Q: What does DFT-PBEsol give for the neutral Au self-interstitial (Auᵢ) in intermetallic Au₆Ag₅Cu (Immm, no. 71) (36-atom cell, from the pure elements)?
A: The energy of formation is 2.71 eV.

Task: estimate the PET-OMat-S (machine-learned potential) result for a neutral Ta-on-Mo antisite (Ta_Mo) (site 2 of 2) in tantalum niobium molybdenum sulfide (TaNbMo₂S₈) (Pmm2, no. 25) (24-atom cell, from the pure elements) (remark: doubtful: it includes the strain energy of another functional's geometry).
Answer: energy of formation -0.83 eV

Q: What does BLYP give for a neutral N-on-C antisite in VW2CN2 (P-6m2) (24-atom cell, from the pure elements) (remark: doubtful: it includes the strain energy of another functional's geometry)?
A: The energy of formation is 0.42 eV.

Task: estimate the DFT-PBEsol result for the neutral Al self-interstitial (Alᵢ) in nickel aluminum telluride (Ni₆AlTe₂) (Cm, no. 8) (36-atom cell, from the pure elements) (remark: doubtful: a label or description may not fit the structure that was computed).
Answer: energy of formation 0.21 eV

Q: What does DFT-r2SCAN give for a neutral Al interstitial in ZrTa3Al2C2 (P3m1) (32-atom cell, from the pure elements)?
A: The energy of formation is 1.18 eV.

Task: estimate the r²SCAN+SOC result for a neutral P interstitial in RbNa2Cu3P2 (R-3m) (32-atom cell, from the pure elements) (remark: doubtful: it includes the strain energy of another functional's geometry).
Answer: energy of formation 1.77 eV

Q: What does DFT (LDA) give for a neutral missing Te atom (v_Te) in Hg₄ZnSeTe₄ (I4̄, no. 82) (30-atom cell, from the pure elements) (remark: doubtful: it includes the strain energy of another functional's geometry)?
A: The energy of formation is 2.06 eV.

Q: What does DFT-HSE06 give for a neutral missing Co atom (v_Co) in yttrium cobalt silicide (YCo₂Si₂) (I4/mmm, no. 139) (25-atom cell, from the pure elements) (remark: doubtful: it includes the strain energy of another functional's geometry)?
A: The energy of formation is 1.74 eV.

Task: estimate the DFT-r2SCAN result for a neutral O interstitial (Oᵢ) in intermetallic Fe₄RhPt (F4̄3m, no. 216) (24-atom cell, from the pure elements).
Answer: energy of formation 0.61 eV

Task: estimate the mBEEF result for a neutral Co-on-Ni antisite (Co_Ni) in magnesium cobalt nickel carbide (MgCoNi₂C) (P4/mmm, no. 123) (30-atom cell, from the pure elements) (remark: doubtful: it includes the strain energy of another functional's geometry).
Answer: energy of formation 0.27 eV

Q: What does r²SCAN+D3(BJ)-ATM give for the neutral F self-interstitial (Fᵢ) in cesium iridium fluoride (Cs₃IrF₆) (C2/m, no. 12) (30-atom cell, from the pure elements) (remark: doubtful: it includes the strain energy of another functional's geometry)?
A: The energy of formation is -2.34 eV.

Task: estimate the DFT-r2SCAN result for a neutral missing Ba atom (v_Ba) (site 2 of 2) in barium zirconium ruthenium oxide (Ba₃ZrRu₂O₉) (P6₃/mmc, no. 194) (30-atom cell, from the pure elements).
Answer: energy of formation 7.20 eV